Simulation summary

| Compound | Symmetry | Method | Total magnetic moment per atom [μB/atom] |
|---|---|---|---|
| BaCu$_{2}$O$_{2}$ | I4$_{1}$/amd | r²SCAN | 0.00 |
| Sr$_{5}$W$_{3}$O$_{14}$ | Cc | HSE06 | 0.00 |
| Cs$_{3}$ReO$_{4}$ | I$\bar{4}$2m | rev-vdW-DF2 | 0.00 |
| elpasolite Cs$_{2}$NaInF$_{6}$ | - | r²SCAN | 0.00 |
| Ca$_{5}$(AsO$_{4}$)$_{3}$F | P6$_{3}$/m | r²SCAN | 0.00 |
| PdCu$_{5}$Al$_{2}$ | P$\bar{4}$m2 | r²SCAN | 0.00 |
| ordered Ga$_{0.5}$Al$_{0.5}$Te | P$\bar{6}$m2 | r2SCAN+rVV10 | 0.00 |
| Bi$_{2}$OS$_{2}$ | P4/nmm | rev-vdW-DF2 | 0.00 |
| K$_{3}$ScNb$_{2}$O$_{8}$ | P$\bar{3}$m1 | r²SCAN | 0.00 |
| Tl2CdSnS4 | I-42m | r2SCAN+rVV10 | 0.00 |
| TaNbC2 | R-3m | PBEsol | 0.00 |
| BiTiNbO6 | P1 | HSE06 | 0.00 |